{"compound": "zinc-blende InP", "space_group": "F-43m", "system": "vacancy of In, charge 0, spin 1/2, about Cs symmetry, nucleus: P with 4 In at 2.54 to 2.62 Å, 6.15 Å from the atom with the most spin, mean of 2 alike", "method": "r²SCAN on HSE06 geometries", "remark": "a lower, rearranged state exists; the state is in doubt; the isotropic part lacks core polarization", "isotropic ³¹P hyperfine coupling a [MHz]": 154, "axial ³¹P hyperfine coupling b (A∥ = a + 2b) [MHz]": 9.17}
{"compound": "zincblende GaP", "system": "interstitial H (H_i), charge 0, spin 1/2, about C3v symmetry, nucleus: P with 1 H at 1.50 Å and 4 Ga at 2.38 to 2.63 Å, 2.63 Å from the atom with the most spin", "method": "PBEsol on HSE06 geometries", "remark": "this charge is never the stable one; the isotropic part lacks core polarization; in a test radical the isotropic part was over 25% off the all-electron value", "isotropic ³¹P hyperfine coupling a [MHz]": 172, "axial ³¹P hyperfine coupling b (A∥ = a + 2b) [MHz]": -6.65}
{"compound": "monoclinic HfO2", "space_group": "P21/c", "system": "P on the Hf site (P_Hf), charge 0, spin 1/2, about C1 symmetry, nucleus: P with 3 O at 1.57 to 1.59 Å, part of the defect and with the most spin", "method": "HSE06 hybrid DFT", "remark": "this charge is never the stable one; the isotropic part lacks core polarization", "isotropic ³¹P hyperfine coupling a [MHz]": 3397, "axial ³¹P hyperfine coupling b (A∥ = a + 2b) [MHz]": 191}
{"compound": "alpha-quartz SiO2", "system": "P–H defect pair (P_Si–H_i), charge -1, spin 1/2, about C1 symmetry, nucleus: P with 1 H at 1.44 Å and 4 O at 1.67 to 1.77 Å, part of the defect and with the most spin", "method": "DD-PBE0 on HSE06 geometries", "remark": "this charge is never the stable one; the isotropic part lacks core polarization", "isotropic ³¹P hyperfine coupling a [MHz]": 2596, "axial ³¹P hyperfine coupling b (A∥ = a + 2b) [MHz]": 158}
{"compound": "β-Si3N4", "space_group": "P63/m", "system": "B on Si's site next to P on Si's site, charge +1, spin 1/2, about C1 symmetry, nucleus: P with 4 N at 1.65 to 1.67 Å, part of the defect, 4.1 Å from the atom with the most spin", "method": "HSE06 hybrid DFT", "remark": "the isotropic part lacks core polarization", "isotropic ³¹P hyperfine coupling a [MHz]": -4.17, "axial ³¹P hyperfine coupling b (A∥ = a + 2b) [MHz]": 0.35}
{"compound": "4H-SiC", "system": "N–P defect pair (N_C–P_C), 4H polytype, charge +1, spin 1/2, on the hexagonal site of C and the hexagonal site of C, about C1 symmetry, nucleus: P with 4 Si at 2.15 to 2.20 Å, part of the defect, 2.2 Å from the atom with the most spin", "method": "r²SCAN on HSE06 geometries", "remark": "sensitive to the k-mesh; the isotropic part lacks core polarization", "isotropic ³¹P hyperfine coupling a [MHz]": 105, "axial ³¹P hyperfine coupling b (A∥ = a + 2b) [MHz]": 3.12}
{"compound": "wurtzite GaN", "space_group": "P63mc", "system": "P–F defect pair (P_N–F_i), charge 0, spin 1/2, about Cs symmetry, nucleus: P with 1 F at 2.07 Å and 4 Ga at 2.25 to 2.35 Å, part of the defect and with the most spin", "method": "PBEsol on HSE06 geometries", "remark": "this charge is never the stable one; the isotropic part lacks core polarization; in a test radical the isotropic part was over 25% off the all-electron value", "isotropic ³¹P hyperfine coupling a [MHz]": 218, "axial ³¹P hyperfine coupling b (A∥ = a + 2b) [MHz]": 147}